DFT results

Calculations on one Ne atom in GeSe2 in the amorphous state (at one cell's bottleneck, in a ring of 11 Ge and 11 Se atoms, centred 2.49 Å from the nearest atom of the undisturbed glass, closest contact Ne to Se 2.75 Å, at the transition state) with r2SCAN+rVV10 (remark: a learned potential made the glass; the top is approximate, as no saddle converged) yield a highest harmonic vibrational wavenumber of the guest in the rigid glass of 210 1/cm and a 2nd highest harmonic frequency of the guest (host atoms fixed) of 90 1/cm.
With r2SCAN+rVV10, we obtain for one triplet O2 molecule in Ga2O3 in the amorphous state (most stable site in a single supercell, center 0.79 Å from the nearest unperturbed host atom, shortest guest–host distance d(O–O) = 2.45 Å, static) (remark: a learned potential made the glass; bonds of the glass change; the search can miss sites where the gas takes an electron or reacts) a highest harmonic vibrational wavenumber of the guest in the rigid glass of 1570 1/cm, a 2nd highest harmonic frequency of the guest (host atoms fixed) of 270 1/cm, a 3rd highest harmonic eigenfrequency of the guest with the glass immobilised of 260 1/cm, a 4th highest harmonic frequency of the guest (host atoms fixed) of 160 1/cm, a 5th highest harmonic frequency of the guest (host atoms fixed) of 130 1/cm and a 6th highest harmonic frequency of the guest (host atoms fixed) of 90 1/cm.
Calculations on one NH3 molecule in non-crystalline SiOₓ of composition x = 1.75 (Si40O70 cell) (site of lowest insertion energy in one supercell, nearest atom of the unperturbed glass 2.49 Å from its center, tightest contact H–O 2.21 Å, thermal motion neglected) with r2SCAN+rVV10 (remark: the glass is a bond-switching model) yield a highest harmonic vibrational wavenumber of the guest in the rigid glass of 3550 1/cm, a 2nd highest harmonic frequency of the guest (host atoms fixed) of 3520 1/cm, a 3rd highest harmonic eigenfrequency of the guest with the glass immobilised of 3420 1/cm, a 4th highest harmonic frequency of the guest (host atoms fixed) of 1630 1/cm, a 5th highest harmonic frequency of the guest (host atoms fixed) of 1620 1/cm and a 6th highest harmonic frequency of the guest (host atoms fixed) of 1210 1/cm.
Calculations on one NH3 molecule in silicon-rich hydrogenated amorphous silicon nitride (SiN:H) with 13% H (modelled as Si52N56H16) (at one cell's bottleneck, in a ring of 8 Si and 7 N atoms, centred 1.47 Å from the nearest atom of the undisturbed glass, closest contact H to H 1.57 Å, at the transition state) with r2SCAN+rVV10 (remark: the glass is a bond-switching model; for the intact gas, which may also react with the glass; one of the path's saddles is unconfirmed, so the barrier may be too low; a lower path may be missing) yield a highest harmonic vibrational wavenumber of the guest in the rigid glass of 3560 1/cm, a 2nd highest harmonic frequency of the guest (host atoms fixed) of 3540 1/cm, a 3rd highest harmonic eigenfrequency of the guest with the glass immobilised of 3430 1/cm, a 4th highest harmonic frequency of the guest (host atoms fixed) of 1650 1/cm, a 5th highest harmonic frequency of the guest (host atoms fixed) of 1620 1/cm and a 6th highest harmonic frequency of the guest (host atoms fixed) of 1190 1/cm.
With r2SCAN+rVV10, we obtain for one triplet O2 molecule in GeS2 in the amorphous state (site of lowest insertion energy in one supercell, nearest atom of the unperturbed glass 3.74 Å from its center, tightest contact O–S 3.37 Å, thermal motion neglected) (remark: a learned potential made the glass; the search can miss sites where the gas takes an electron or reacts) a highest harmonic vibrational wavenumber of the guest in the rigid glass of 1620 1/cm, a 2nd highest harmonic frequency of the guest (host atoms fixed) of 50 1/cm, a 3rd highest harmonic eigenfrequency of the guest with the glass immobilised of 50 1/cm, a 4th highest harmonic frequency of the guest (host atoms fixed) of 40 1/cm and a 5th highest harmonic frequency of the guest (host atoms fixed) of 30 1/cm.
With r2SCAN+rVV10, we obtain for one He atom in Na2Si2O5 in the amorphous state (at one cell's bottleneck, in a ring of 2 Na, 5 Si and 7 O atoms, centred 1.22 Å from the nearest atom of the undisturbed glass, closest contact He to O 2.36 Å, at the transition state) (remark: a learned potential made the glass; bonds of the glass change) a highest harmonic vibrational wavenumber of the guest in the rigid glass of 450 1/cm and a 2nd highest harmonic frequency of the guest (host atoms fixed) of 270 1/cm.
Calculations on one H2O molecule in MgAl2O4 in the amorphous state (site of lowest insertion energy in one supercell, nearest atom of the unperturbed glass 1.85 Å from its center, tightest contact H–O 1.48 Å, thermal motion neglected) with r2SCAN+rVV10 (remark: a learned potential made the glass; bonds of the glass change; for the intact gas, which may also react with the glass) yield a 7th highest harmonic frequency of the guest (host atoms fixed) of 470 1/cm, a 8th highest harmonic frequency of the guest (host atoms fixed) of 350 1/cm and a 9th highest harmonic frequency of the guest (host atoms fixed) of 280 1/cm.